crystal; symmetry; theory; CIELAB lightness; redness (a*); yellowness (b*); CIE 1976 a,b chroma
Hf2NTaZr; P4/mmm, #123; r2SCAN; 78; -1; 5; 5
Ga6Ge5; R-3c, #167; r2SCAN; 84; 2; -1; 2
Mo2NiP3; C2/m; r2SCAN; 77; -1; 4; 5
HoCu4Al8; I4/mmm; r2SCAN; 84; 0.00; -1; 1